SevenNet-l3i5 (machine-learned potential) gives Nb12Ga6B5C (space group P-31m) a bulk modulus of 173 GPa. optPBE-vdW gives Pd_Pt in Pt2Ag (space group #139) (substitution level 1/18) a density of states within about 0.4 eV of the Fermi level of 1.107 states/eV per atom. PET-OMat-S (machine-learned potential) predicts that La2NiAu2 (space group #12) has a volume of 24.5 Å³/atom. vdW-DF3-opt1 gives a (110)-oriented surface of CaLa2Pd (space group #62) (film thickness 9.0 Å) a density of states within about 0.2 eV of the Fermi level of 1.270 states/eV per atom. r2SCAN meta-GGA gives neutral Vac_Zr in YSc2ZrSb2 (space group #107) (30-atom supercell, elemental reference states) a formation energy of 1.64 eV. rVV10 gives Y2GeCl2 (space group #164) a bulk modulus of 33 GPa. DFT (PBEsol) predicts that the (11-20) surface of Ti3Pt2NiGe3 (space group P3m1) (8.2 Å film) has an ionization potential of 4.25 eV. PBEsol+DMFT gives MnCoGa2 (space group P4/mmm) a largest lasting moment of a d shell in the paramagnet of 2.387 μB and a largest instantaneous moment of a d shell of 2.862 μB. HSE06 hybrid DFT gives Ca3Pt8In (space group #160) a density of states within about 0.4 eV of the Fermi level of 0.383 states/eV per atom. EAM (force field) predicts that PtNi3Al6 (space group #156) has a volume of 15.8 Å³/atom. r2SCAN+D3(BJ) predicts that Mo substituting for Pd in HfPd2Te6 (space group P-3m1) (1 in 8) has a substitution energy of 0.93 eV. r2SCAN meta-GGA predicts that Ti4CuNi7Al4 (space group #215) (remark: doubtful) has an energy of mixing from TiCu2Al and TiNi2Al in the Fm-3m structure of 2.084 meV/atom. HSE06 hybrid DFT gives Pt5Cu6Zn (space group #71) (remark: doubtful: it includes the strain energy of another functional's geometry) a formation energy of -0.26 eV/atom. OFR2 predicts that CdPtSi (space group #62) (remark: doubtful: it includes the strain energy of another functional's geometry) has a formation energy of -0.38 eV/atom. PET-MAD-S 1.6 (machine-learned potential) gives HgP2 (space group #96) a formation energy of 0.02 eV/atom. HSE06 hybrid DFT predicts that As_Te (site 1 of 4) in MgBeCd2Te4 (space group #1) (substitution level 1/16) (remark: doubtful: it includes the strain energy of another functional's geometry) has a substitution energy of 1.96 eV. PET-MAD-S 1.6 (machine-learned potential) gives neutral Rh_V (site 1 of 2) in TaV5Rh2 (space group #115) (32-atom supercell, elemental reference states) a formation energy of -0.43 eV. SOGGA gives a (110)-oriented surface of MnNi3Ga (space group #15) (film thickness 7.8 Å) (remark: doubtful: it includes the strain energy of another functional's geometry) a surface energy of 2.40 J/m2. DFT (PBEsol) gives La substituting for Y in YFe2Ga2C (space group P4/mmm) (1 in 4) a substitution energy of 0.45 eV. HSE06 hybrid DFT predicts that the (001) surface of Sc3BiTe2 (space group I4/mmm) (8.8 Å film) has a work function of 2.99 eV. DFT (PBEsol) predicts that SnGeSiC7 (space group #8) has an energy of mixing from SnGeSi8 and SnGeC8 in the Cm structure of -100.7 meV/atom. rev-vdW-DF2 predicts that Hf substituting for Mo in TaWMo2Se8 (space group P-6m2) (1 in 6) has a substitution energy of -0.70 eV. PET-OMat-S (machine-learned potential) predicts that Pb_Ga (site 1 of 3) in Y2RhNi3Ga4 (space group #21) (substitution level 1/12) has a substitution energy of 1.33 eV. HSE06 hybrid DFT gives a neutral S vacancy (site 4 of 4) in SnGe4S4Se (space group Cm) (30-atom cell) a computed widest gap near the Fermi level of 0.523 eV and a computed gap between filled and empty levels of 0.523 eV. HSE12 predicts that a (010)-oriented surface of Fe2Pt2PdNi (space group #8) (film thickness 7.6 Å) has a computed band gap of 0.00 eV. PET-OMat-S (machine-learned potential) predicts that Cs2CaCl2I2 (space group #139) (remark: without LO-TO splitting) has a highest zone-center phonon of 211 cm-1. HSE06+D3(BJ) predicts that a two-dimensional structure of Ta2WS5Se (space group #8) (1 ML) (remark: doubtful: it includes the strain energy of another functional's geometry) has a formation energy of -0.95 eV/atom. PBEsol+DMFT gives the (110) surface of CuAsO4 (space group I41md) (9.0 Å film) a largest lasting moment of a d shell in the paramagnet of 0.168 μB and a largest instantaneous moment of a d shell of 0.991 μB. MS1 gives C_N in a sheet of ZrNCl (substitution level 1/8) (remark: doubtful) a work function of 6.71 eV. r2SCAN meta-GGA gives a thin (001)-oriented layer of La8PdSn2 (thickness ≈ 13 Å, indices referred to the ordered cell) a density of states within about 0.2 eV of the Fermi level of 0.986 states/eV per atom. optB86b-vdW predicts that Se_S (site 4 of 5) in ZrMo3S5Te3 (space group #156) (substitution level 1/20) has a density of states within about 0.4 eV of the Fermi level of 0.287 states/eV per atom, a spin polarisation near the Fermi level of 6.12 %, a net spin moment of the cell of 1.451 μB and a largest spin moment on one atom of 0.159 μB. r2SCAN meta-GGA predicts that Ta_Ti in WTiC2 (space group #25) (substitution level 1/8) has a substitution energy of -0.23 eV.